Compound, Symmetry, System, Functional, Remark, Result
reaction Si3H8* → SiH3SiH2* + SiH3* on Si-terminated C54-TiSi2(111) precovered with 10.3 Cl per nm², -, A = 1.36 nm², optB88-vdW//rev-vdW-DF2, "the same calculation in rev-vdW-DF2 missed its lab check on clean surfaces' barriers; the layer has a lower arrangement that the search missed; the saddle has no imaginary mode on a rigid slab; the surface itself rearranges; counts from the reactant's rearranged layer; the top may be too high, as its layer is in a higher form than the reactant's; may include a further rebuilding of the surface", energy of the transition state relative to the gas-phase reactant 1.86 eV
a-Si3N4 with 4.3 NH2/nm² and 4.3 NH/nm², -, "HfCl4 adsorbed on a full inhibitor layer of benzotriazole (bound by benzotriazole + NH2* → C6H4N3* + NH3; 3.4 per nm²), supercell area of 1.16 nm²", r²SCAN+rVV10, not checked against measurements; one patch of a glass that a learned potential made; the slab has a lower form, molecular adsorption energy (negative if bound) -0.66 eV
structure consisting of two bcc W(110) leads separated by 4 monolayers of bcc Ta(110), -, "bottom layer first, strain at most 2.7%, close-packed rows parallel", LAK + Landauer transport, the same calculation in r2SCAN missed its lab check on sharp joins of pure metals; an idealized interface, specific resistance 1.47 fΩ m²; mean electron reflection probability 50.0 %; Landauer conductance per area 0.3396 ×10¹⁵ S/m²
amorphous InGaZnO4 (cooled at 3 K/ps), -, "In atom (bonded to 5 O; to 6 O without the defect; 2.17 Å from the defect) at an O vacancy (charge +2; the missing O was bonded to 2 In and 1 Zn; nearest metals In at 2.2 Å, Zn at 2.5 Å, Ga at 2.9 Å, In at 3.4 Å and Zn at 3.5 Å)", DFT (r2SCAN), "not checked against measurements; a learned potential made the glass; without the cell's charged background, about 0.2 eV higher per unit of positive charge; with the core hole its sign may differ", initial-state In 1s binding-energy shift (relative to its element's mean in the defect-free film) 0.85 eV; initial-state In 1s binding-energy shift (relative to the same atom without the defect) 0.75 eV
Cu, Fm-3m, "interstitial carbon atom paired with a substitutional sulfur atom on the copper site, 108-site supercell, pair distance 1.75 Å, no shared host neighbors, C coordinated to 4 Cu", RPBE on rescaled r²SCAN geometries, not checked against measurements, binding energy (positive if they attract) -0.025 eV
hexagonal GaN, -, "vacancy–F complex (V_{Ga}–F_{N}), charge 0, spin 1/2, about C1 symmetry, nucleus: N with 4 Ga at 1.95 to 1.96 Å, 2.98 Å from the atom with the most spin", hybrid DFT (HSE06), -, isotropic ¹⁴N hyperfine coupling a 4.68 MHz; axial ¹⁴N hyperfine coupling b (A∥ = a + 2b) 2.15 MHz; quadrupole coupling eQVzz/h of ¹⁴N 0.10 MHz; field-gradient asymmetry η 0.58; net spin on the atom (in its Voronoi cell) 0.037 electrons; net s spin on the atom (in its PAW sphere) 0.002 electrons
gas-phase electron-impact dissociative ionization MnH(CO)4 + e⁻ → CO⁺ + MnH(CO)3 + 2e⁻, -, -, PBE0-D3(BJ)//ωB97X-D3(BJ), not checked against measurements; the double hybrid and the other functionals disagree; a ground state's spin is unsure, thermochemical threshold energy at 0 K 15.44 eV
amidinate ligand loss Al(Me-amd)(CH3)2* → Al(CH3)2* + Me-amd* on mixed Al/Ir-terminated IrAl(110), -, "Me-amd: N,N'-dimethylacetamidinate", optB88-vdW//rev-vdW-DF2, this method puts whole depositions too far uphill, reaction energy (each species adsorbed separately) 0.16 eV
fcc Rh Σ25(430)[001] STGB, -, -, RPBE, not checked against measurements, work of separation 3.23 J/m²
tetragonal BaTiO3(001) thin film (space group P4mm) with rhodium (001) top and bottom electrodes shorted together, -, "17 cation planes thick, ending in BaO, fcc Rh strained to fit the film, abrupt single-domain model", PBEsol on r²SCAN+rVV10 geometries, the same calculation in HSE06 missed its lab check; a band edge may be pinned at the Fermi level, electron barrier (interface that the polarization points away from) 0.23 eV; electron barrier (interface that the polarization points toward) 0.59 eV; hole barrier (interface that the polarization points away from) 1.60 eV; hole barrier (interface that the polarization points toward) 1.25 eV
reaction SiH4* → SiH3* + H* on Ni/Si-terminated NiSi(111) precovered with 1.3 (Cp) per nm², -, A = 1.54 nm², RPBE//rev-vdW-DF2, "an adsorbed state may be short-lived; the barrier may be too low, as DFT didn't follow the whole path; the reactant is unbound in this method, so this means little", activation barrier from the adsorbed reactant 0.23 eV
C40 VSi2(0001) / 7 atomic planes of Ta-terminated rock-salt TaN(111) / C40 VSi2(0001) junction, -, "stacking sequence from the bottom, 3:7:3 surface-cell match, coherency strain at most 3.1%, relative azimuthal rotation of close-packed rows between neighbours 18° then 18°", DFT (r2SCAN), this method missed its lab check; an idealized interface, work of adhesion (between the TaN and the upper VSi2) 4.67 J/m²
gas-phase dissociation SbH2(vinyl)⁺ (rearranged) → SbH2⁺ + C2H3, -, -, ωB97M-V//ωB97X-D3(BJ), not checked against measurements, dissociation energy at 0 K 3.88 eV
α-quartz O2Si, -, "Mg replacing Si, total spin moment of 0 μB in the 0 charge state and 1 μB in the -1 charge state", DD-r²SCAN, it has rearranged away from the named sites, mass-weighted displacement ΔQ between the charge states (0/-1) 13.73 amu^½ Å; largest displacement of an atom between the charge states (0/-1) 1.39 Å
amorphous In-Zn-O with In:Zn = 1:1, -, "In atom (neighbours O at 2.01, 2.08, 2.27 and 2.28 Å; H at 1.87 Å; nearest metal Zn at 2.99 Å; 1.87 Å from the defect) at an O vacancy holding one H (charge +1; as H on metal; the missing O was bonded to 4 In; nearest metals In at 2.1 Å, In at 2.2 Å, In at 2.2 Å, In at 2.4 Å and Zn at 3.5 Å)", DFT (r2SCAN), "not checked against measurements; a learned potential made the glass; without the cell's charged background, about 0.2 eV higher per unit of positive charge; with the core hole its sign may differ", initial-state In 1s binding-energy shift (relative to its element's mean in the defect-free film) 0.35 eV; initial-state In 1s binding-energy shift (relative to the same atom without the defect) 0.29 eV
"aqueous conversion of [Hf(C2H4NO2)(OH)4]⁻ (distorted octahedral, singlet, ligand bound by 1 amine N and 1 carboxyl O) to [Hf(C2H4NO2)(OH)4(H2O)]⁻ (octahedral, singlet, ligand bound by 1 carboxyl O)", -, "balanced by liquid water; ligand, in any protonation state: glycinate", r²SCAN-D4/SMD//B3LYP-D4 with no outer waters, not checked against measurements, standard Gibbs energy change at 25 °C 19.1 kJ/mol